Computed values

1. ordered In0.375Ga0.625N (P3m1), neutral V_Ga (site 1 of 5), 48-atom cell, chemical potentials of the pure elements: PET-OMat-S+D3(BJ) (machine-learned potential) formation energy 6.94 eV
2. tsumoite (bismuth monotelluride), neutral V_Bi (site 1 of 3), 36-atom supercell, Bi-rich conditions: MACE-MPA-0+D3(BJ) (machine-learned potential) formation energy 1.24 eV
3. ordered Ga0.5Al0.5P0.5Sb0.5 (Pmm2), neutral Ga_Al, 32-atom cell, chemical potentials of the pure elements: LDA (remark: doubtful: it includes the strain energy of another functional's geometry) formation energy 0.27 eV
4. hexagonal Ta5Si3 (P63/mcm), neutral C interstitial, 32-atom cell, Ta-rich: BLYP (remark: doubtful: it includes the strain energy of another functional's geometry) formation energy -2.70 eV
5. L21 CrFe2Al, neutral Fe_Al, 32-atom cell, chemical potentials of the pure elements: PET-OMat-S (machine-learned potential) formation energy 1.33 eV
6. TaNbC2 (P4/mmm), neutral Ta vacancy, 32-atom cell, from the pure elements: GGA-PBEsol formation energy 4.99 eV
7. sulphotsumoite (Bi3Te2S), neutral S_Bi (next to 3 S), 36-atom cell, chemical potentials of the pure elements: PBE+D3(BJ) (remark: doubtful) formation energy 1.70 eV
8. LaAgOS (lanthanum silver oxysulfide) (P4/nmm), neutral V_O, 32-atom cell, chemical potentials of the pure elements: GGA-PBEsol formation energy 5.98 eV
9. WN (tungsten mononitride) (P6_3/mmc), neutral V_N, 32-atom supercell, W-rich conditions: PET-OMAD-S (machine-learned potential) formation energy 0.37 eV
10. ordered Ge1.5Si1.5N4 (P-6), neutral Ge_i, 28-atom cell, chemical potentials of the pure elements: GGA-PBEsol formation energy 4.98 eV
11. ordered Ge0.2Si0.8 (Imma), neutral Si_Ge, 30-atom supercell, Ge-rich conditions: RPBE (remark: doubtful: it includes the strain energy of another functional's geometry) formation energy -0.20 eV
12. TaTiB4 (P6/mmm), neutral V_Ta, 24-atom cell, chemical potentials of the pure elements: r²SCAN (remark: doubtful: it includes the strain energy of another functional's geometry) formation energy 2.26 eV
13. Cd2HgS2Se (P3m1), neutral Se vacancy, under +1.6% of biaxial strain in the (0001) plane (on the ordered crystal's own axes), 24-atom cell, from the pure elements: MACE-MPA-0 (machine-learned potential) formation energy 1.43 eV
14. zinc silicate-II, neutral V_Zn, 28-atom cell, chemical potentials of the pure elements: WC formation energy 6.67 eV
15. HfSiC2 (R3m), neutral Si_i, 28-atom cell, chemical potentials of the pure elements: PW91 (remark: doubtful: it includes the strain energy of another functional's geometry) formation energy 1.72 eV
16. Ga3PAsSb (P3m1), neutral V_As, 24-atom cell, chemical potentials of the pure elements: PBEsol+D3 (remark: doubtful: it includes the strain energy of another functional's geometry) formation energy 3.08 eV